formula  space group  system  method  result
Pt2PbSi  Pmc21  on the lattice of Pt2GeSi  DFT-PBE  density of states within about 0.2 eV of the Fermi level 0.222 states/eV per atom
cubic La2NiMnS6  Fm-3m  at 2.5 GPa  DFT-PBEsol  density of states within about 0.2 eV of the Fermi level 0.327 states/eV per atom; spin polarisation near the Fermi level -12.67 %; largest spin moment on one atom 2.833 μB